Calculated properties

compound & space group & case & theory & computed E_gap [eV] \\
\hline
Cs2MnCl5Br & I4mm & spins up-up-down & HSE12s & 1.77 \\
WSnO5 & C2 & +1% uniaxial strain along [010] & evGW@r²SCAN & 4.64 \\